First-principles data

At the r²SCAN+rVV10 level, an MFM capacitor at 0 V (ferroelectric: Pca21 Hf₀.₅Zr₀.₅O₂ (001), both electrodes: Si-terminated CoSi₂ (001)) (8 cation planes thick, ordered alloy, fluorite-type CoSi2 strained to fit the film, abrupt single-domain model, polarization counted from cubic fluorite, with 1/2 H added for each outermost cation at its top interface, polarized toward the top interface) (remark: not checked against measurements; the electrode is strained by up to 5.1%) shows an out-of-plane zero-field polarization of the structure in the film's middle (counted from cubic fluorite) of 50.3 μC/cm², an electric displacement field in the film's middle of 49.0 μC/cm² and an out-of-plane strain in the film's middle (relative to the bulk at the same in-plane lattice) of 0.1 %. At the r²SCAN on HSE06 geometries level, a copper atom occupying a silicon lattice site in 3C-silicon carbide (3C polytype, charge -1, spin 1, about C3v symmetry, nucleus: Si with 4 C at 1.86 to 1.90 Å, 3.06 Å from the atom with the most spin, mean of 6 alike) shows a net spin on the atom (in its Voronoi cell) of 0.012 electrons. According to HSE06 ΔSCF on r²SCAN+rVV10 geometries, a Ti atom (in C6H15O3Ti; bonded to 3 O, and to 2 O of the surface) of the adsorbed product of the step O-Ti(OiPr)3* + H2O → O-Ti(OH)(OiPr)2* + iPrOH (earlier: Ti(OiPr)4 binds at O-H and loses OiPr as iPrOH) on a-InGaZnO₄ functionalized with OH at 6.9 groups/nm² (coverage 0.86 per nm²) (remark: not checked against measurements; one small patch, and a learned potential made the glass; the surface is metastable, as it has a lower form; the product may have lower forms; less sure for a transition metal in a compound) has a core-level Ti 2p3/2 binding-energy shift (relative to Ti bonded to 4 O in gaseous Ti(OiPr)4) of -0.01 eV. According to r²SCAN-D4//ωB97X-D3(BJ), the gas-phase dissociative ionization e⁻ + MnCp(CO)2(PH3) → MnCp(CO)2⁺ + PH3 + 2 e⁻ (remark: not checked against measurements; the double hybrid and the other functionals disagree; a ground state's spin is unsure) has a thermochemical threshold energy at 0 K of 8.86 eV.